Simulation summary

Q: What does r2SCAN give for an In atom (with a share of the trapped electrons; neighbours O at 2.10, 2.27 and 2.53 Å; nearest metal Zn at 2.60 Å; 3.08 Å from the defect) at interstitial H (charge -1; as a hydroxyl; nearest metals In at 2.6 Å, In at 2.6 Å, Ga at 2.6 Å, In at 3.0 Å and In at 3.1 Å) in In-Ga-Zn oxide (amorphous, 2:1:1 metal atomic ratio) (remark: a learned potential made the glass; it may ionize in a larger cell; metals trap two of the electrons, and in HSE06 such forms are almost never as stable as charge +1; includes a lasting rearrangement of the glass)?
A: The excess s-electron population in the atomic sphere over that of the same atom in the absence of the defect is 0.29.

Task: estimate the harmonic transition-state theory on optB88-vdW//rev-vdW-DF2 result for the reaction HCl* → Cl* + H* on Si-terminated C54-TiSi2(111) precovered with 10.3 Cl per nm² (A = 1.36 nm²) (remark: the same calculation in rev-vdW-DF2 missed its lab check on clean surfaces' barriers; the layer has a lower arrangement that the search missed; the surface itself rearranges; counts from the reactant's rearranged layer; may include a further rebuilding of the surface; the saddle is mainly another motion than the bond's breaking).
Answer: log10 of the probability of reaction per impinging gas molecule at 300 °C, provided the layer does not block it -6.6

Q: What does r2SCAN+rVV10 give for a surface Rh atom (bonded to 9 Rh, and to Nb of the adsorbate; 0.1 Å above the adsorbate-free surface's top heavy atom) beside reacted NbCl5 (split into Cl4Nb (on Rh) and Cl (on Rh)) on uncovered (111) face of rhodium (areal coverage of 1.01 per square nanometer) (remark: other products may be lower)?
A: The shortest Rh–Rh bond length is 2.66 angstrom, the longest Rh–Rh bond length is 2.76 angstrom and the Rh–Nb(ads) bond length is 2.30 angstrom.

Q: What does rev-vdW-DF2 give for Nb adatom on free-standing O-doped 1H-TaS2 monolayer (one upper-face S replaced by O) (relaxed adsorption configuration, approached from below) (remark: the same calculation in r2SCAN+rVV10 missed its lab check)?
A: The z − z_mid, with z_mid the mid-plane of the sheet is -2.26 angstrom.

Q: What does ωB97X-D3(BJ) give for gaseous SbEt2⁻ (singlet, anion of: diethylantimony)?
A: The Hirshfeld charge q(Sb) is -0.41 e and the Hirshfeld charge per ethyl ligand is -0.30 e.

Task: estimate the LDA on r2SCAN+rVV10 geometries result for an unsupported (001) nanosheet comprising 6 cationic layers of orthorhombic Pca21-HfO2 (polar axis c, in-plane lattice relaxed, with areas as cut, with 1 × (OH⁻ added on the positive face and H⁺ added on the negative face) per 26 Å² cell) (remark: not checked against measurements; rough, as the bare film leaves this phase).
Answer: total-energy change per pair of compensating surface charges, relative to the bare film, with H2O consumed (negative if favored) -0.884 eV

Q: What does PBEsol give for In segregant at the Al-terminated Mo(110)/α-Al2O3(0001) coincidence interface (one solute atom per 0.77 nm², with Al2O3 strained 2.4% and -3.9% to fit a 11:4 surface-cell match at 7.1° rotation) (remark: the same calculation in r2SCAN missed its lab check; an idealized interface, with no sites tried inside the Al2O3; the cell's two interfaces act on each other across the thin layer)?
A: The Rice-Wang change in work of separation per solute atom, solute on the Mo fracture surface (negative if embrittling) is -1.73 eV.

Task: estimate the HSE06 result for the complex formed by an Al substitutional on Ti and the O vacancy in rutile (TiO2) (charge 0, spin 1/2, about C1 symmetry, nucleus: Ti with 6 O at 1.99 to 2.08 Å, with the most spin) (remark: hardly checked against measurements for such a metal; much of the isotropic part may be the PAW potential's error; the orbital term is left out, and may be large).
Answer: ⁴⁷Ti hyperfine matrix eigenvalue with the smallest absolute value 13.3 MHz, intermediate-magnitude principal value of the ⁴⁷Ti hyperfine tensor 21.5 MHz, ⁴⁷Ti hyperfine matrix eigenvalue with the largest absolute value 57.9 MHz and core-polarization contribution to the ⁴⁷Ti isotropic hyperfine coupling 47.7 MHz

Q: What does LAK on r2SCAN geometries give for a Ga atom (bonded to 4 O; 3.28 Å from the defect) at interstitial H (charge -1; as a hydroxyl; nearest metals Ga at 2.4 Å, In at 2.6 Å, In at 2.6 Å, Zn at 3.0 Å and Ga at 3.2 Å) in melt-quenched amorphous InGaZnO4 (quench rate 270 K/ps) (remark: such values missed their lab check; a learned potential made the glass; it may ionize in a larger cell; metals trap two of the electrons, and in HSE06 such forms are almost never as stable as charge +1; includes a lasting rearrangement of the glass)?
A: The C_Q(⁷¹Ga) is 28.4 MHz.

Q: What does RPBE ΔSCF on r2SCAN+rVV10 geometries give for a surface Mo atom (bonded to 2 O and 10 Mo, and to O of the adsorbate; 1.1 Å below the adsorbate-free surface's top heavy atom) beside intact adsorbed tricarbonyl(2,3-dimethylbutadiene)ruthenium on Mo(110)-(2×1)-O (θ = 1/2, 3-fold hollow sites) (areal coverage of 0.89 per square nanometer) (remark: its lab check passed, but had no case like this; at best metastable, as a reacted form is lower)?
A: The Mo 3d5/2 core-level binding energy relative to EF (calibrated against one experimental peak) is 228.29 eV and the Mo 3d5/2 core-level shift with respect to the substrate line is 0.39 eV.

Task: estimate the HSE06//r2SCAN+rVV10 result for the removal of one surface atom as SiF4(g) on F-adsorbed Si(100) (θ = 8.5 F/nm², clean starting surface: p(2×2), buckled dimers) (cell area 1.18 nm²) (remark: not checked against measurements; a rebuilt layer, which a real surface needn't reach; an upper bound).
Answer: removal energy at the easiest site found, with any ligands taken from the surface 3.14 eV

Task: estimate the r2SCAN+rVV10 result for the reaction Hacac → C5H7O2* + H* (by C-H scission, with the H going to the surface's N; Hacac = acetylacetone (enol)) on clean (100) surface of TiN (supercell area of 1.16 nm²) (remark: not checked against measurements).
Answer: energy change of reaction from isolated reactants to adsorbed products -1.25 eV

Q: What does r2SCAN give for diffusion of interstitial Al in zinc-blende GaP (path: the lowest for long-range travel, charge +1) (remark: a rival form or path lies close; not checked against measurements)?
A: The ΔVm (> 0 if the migration barrier rises under compression) is 2.7 Å^3, the strain derivative of the migration barrier for biaxial strain in the (001) plane (tensile positive) is -17 meV/%, the minimum strain derivative of the migration barrier over orientations, uniaxial stress along [110] (tensile strain positive) is -47 meV/% and the maximum strain derivative of the migration barrier over orientations, uniaxial stress along [110] (tensile strain positive) is 30 meV/%.

Q: What does LDA give for SrHfO3 perovskite ((110) thin film, 0% in-plane biaxial strain, P-1, pseudocubic setting with a ≤ b, single domain, clamped cell, 0 K) (remark: not checked against measurements)?
A: The average static permittivity ⟨εs⟩ is 28.1, the static dielectric constant perpendicular to the film is 28.6, the static dielectric tensor component εaa is 29.8, the b-axis static dielectric constant is 27.4 and the static dielectric constant along c is 27.0.

Q: What does r2SCAN give for an O atom (neighbours Zn at 2.02 Å (which has 4 O), In at 2.15 Å (5 O), In at 2.17 Å (6 O), Zn at 2.23 Å (5 O); 3.23 Å from the defect) at an O vacancy holding one H (charge +1; as H on metal; the missing O was bonded to 2 In and 2 Zn; nearest metals Zn at 1.8 Å, In at 2.1 Å, In at 2.5 Å, Zn at 2.6 Å and In at 3.1 Å) in In-Ga-Zn oxide (amorphous, 3:1:2 metal atomic ratio) (remark: not checked against measurements; a learned potential made the glass; without the cell's charged background, about 0.2 eV higher per unit of positive charge; with the core hole its sign may differ)?
A: The initial-state chemical shift of the O 1s binding energy from its mean in the defect-free film is 0.01 eV and the initial-state contribution to the O 1s binding energy shift, referenced to the same atom with no defect present is -0.51 eV.

Task: estimate the ωB97M-V//PBE0-D3(BJ) result for the gas-phase reaction SiCl(OMe)3 → Si(OMe)3 + Cl.
Answer: enthalpy of bond dissociation at 298 K 513.4 kJ/mol, ΔG_rxn at 298 K and 1 bar 469 kJ/mol, ΔG_rxn at 500 K and 1 bar 439 kJ/mol and ΔG_rxn at 700 K and 1 bar 410 kJ/mol

Task: estimate the r2SCAN result for GaAs in F-43m, No. 216 (uniaxial strain εzz, z ⊥ (110), εxx = εyy = εxy = 0).
Answer: σ_true at 18% tensile strain 14.1 GPa, σ_true at 21% tensile strain 14.6 GPa, σ_true at 24% tensile strain 14.8 GPa, σ_true at 27% tensile strain 14.8 GPa and σ_true at 30% tensile strain 14.4 GPa

Task: estimate the transition-state theory on CCSD(T)//PBE0-D3(BJ) result for the gas-phase reaction Pb(NMe2)4 → PbH(NMe2)3 + MeN=CH2 (remark: not checked against measurements).
Answer: lg(k∞/s⁻¹) at T = 200 °C -1.1, lg(k∞/s⁻¹) at T = 300 °C 1.7 and lg(k∞/s⁻¹) at T = 400 °C 3.7

Q: What does dielectric-dependent range-separated hybrid r2SCAN give for Mg substitutional at the Mo site of freestanding single-layer 2H-MoTe2 (remark: such values missed their lab check)?
A: The donor level (+/0) above Ev is 0.18 eV, the donor level (+/0) below Ec is 1.72 eV, the vacuum-aligned ε(+1/0) is -5.22 eV, the acceptor level (0/-) above Ev is 0.83 eV, the acceptor level (0/-) below Ec is 1.07 eV and the vacuum-aligned ε(0/-1) is -4.57 eV.

Q: What does r2SCAN+rVV10//rev-vdW-DF2 give for the reaction Ru(acac)2(CO)2* + H* → Ru(acac)(CO)2* + Hacac* on Ru(10-15) (Hacac: acetylacetone (enol), acac: acetylacetonate) (remark: the same calculation in rev-vdW-DF2 missed its lab check; a lower path, on which other bonds change too, may exist; only an estimate, as no saddle converged)?
A: The energy barrier measured from the isolated adsorbed reactants is 0.68 eV.

Task: estimate the r2SCAN+rVV10 result for a slab model of the monoclinic ZrO2 (-101) surface (P21/c, free-standing, 8 cation layers) (biaxial strain ε = -1.5%, bare surfaces) (remark: not checked against measurements).
Answer: average surface M–O_2c bond length 2.02 angstrom, average Bader charge of 2-fold coordinated surface O -1.26 e, average surface M–O_3c bond length 2.12 angstrom and average Bader charge of 3-fold coordinated surface O -1.32 e

Q: What does B2GP-PLYP-D3(BJ)//ωB97X-D3(BJ) give for gaseous SnCl3(OtBu) (name: (tert-butoxo)trichlorotin) (remark: not checked against measurements)?
A: The first vertical ionization energy is 10.49 eV, the VEA is 0.88 eV, the electron affinity (adiabatic) is 2.12 eV and the VDE (anion) is 3.41 eV.

Task: estimate the r2SCAN result for pyrite-type CuSe2 (r2SCAN-relaxed structure).
Answer: ρ₀ × λ, isotropic constant electron mean free path 15.3 ×10⁻¹⁶ Ω m²

Q: What does r2SCAN give for an Mo atom inserted into amorphous Si4O5N2 (charge +1 e, most stable site in each amorphous cell, cell-averaged) (remark: this method missed its lab check; a learned potential made the glass)?
A: The nearest-neighbor distance of Mo is 1.98 angstrom.

Task: estimate the rev-vdW-DF2 result for the reaction CH3C(CH3)N* → CH3C(CH2)N* + H* on W(110).
Answer: C-H bond length in the transition state (breaking bond) 1.54 angstrom, magnitude of the imaginary vibrational wavenumber at the saddle point, slab kept rigid 1117 cm⁻¹, q_Bader(ads) at the TS -1.29 e and ΔZPE‡ (forward) -0.14 eV

Q: What does HSE06 on r2SCAN geometries give for GaAs (F-43m) with Te replacing 3.7% of the As atoms (8.1×10²⁰ cm⁻³) (periodic neutral impurities, r2SCAN lattice of the undoped host, spin-orbit coupling neglected) (remark: this method missed its lab check)?
A: The calculated Eg(charged) − Eg(neutral) for the undoped host with as many extra electrons in jellium is -0.040 eV.

Task: estimate the HSE06 on r2SCAN+rVV10 geometries result for Gd-doped m-Hf0.5Zr0.5O2 (P21/c), 6.25 cat% Gd, with 1.56% compensating O vacancies (fully relaxed, single Hf15Zr15Gd2O63 SQS) (remark: not checked against measurements; 4f levels left out).
Answer: calculated energy band gap (counting any defect levels) 5.31 eV

Q: What does ωB97M-V//ωB97X-D3(BJ) give for the splitting of NiI(g) into atomic nickel and atomic iodine (remark: not checked against measurements; includes a large, rough spin-orbit shift)?
A: The D_0 is 2.95 eV.

Q: What does a collision-limit estimate on ωB97M-V//PBE0-D3(BJ) with Lindemann falloff give for the gas-phase reaction MoO2 → MoO + O (remark: not checked against measurements)?
A: The upper bound on the rate constant as log10(k/s⁻¹), 300 °C, 100 Pa N2 is -45.7.

Task: estimate the PBEsol result for interfacial Ag in the Mo(110)/Ti-TiN(111) coincidence interface (Ti-terminated TiN) (one solute atom per 0.98 nm², with TiN strained 0.2% and -2.7% to fit a 14:13 surface-cell match at 0.8° rotation) (remark: the same calculation in r2SCAN missed its lab check; an idealized interface, with no sites tried inside the TiN).
Answer: Rice-Wang change in work of separation per solute atom, solute on the Mo fracture surface (negative if embrittling) -0.90 eV

Task: estimate the HSE06 on r2SCAN geometries result for an In atom (bonded to 5 O at 2.05 to 2.40 Å) in am-In2O3 (melt-quench model no. 2, without defects) (remark: such values missed their lab check, which had only other elements; a learned potential made the glass; the sign means little, as η is near 1).
Answer: indium-115 quadrupolar coupling C_Q -235 MHz

Task: estimate the r2SCAN+rVV10 result for (0001)-oriented wurtzite AlN between short-circuited titanium-terminated TiN(111) electrodes (8 cation planes thick, rock-salt TiN strained to fit the film, abrupt single-domain model, at the interface that the polarization points toward) (remark: not checked against measurements; the film reconstructed here).
Answer: vertical distance between the outermost film cations and the electrode's surface plane 2.26 angstrom, electrode rumpling (first atomic layer) 0.00 angstrom, Bader charge per unit area of the electrode half nearer the interface 4.60 e/nm², average Bader charge per N atom in the film's outermost N layer -2.41 e and maximum protrusion of film nitrogen beyond the film's outermost cations -0.63 angstrom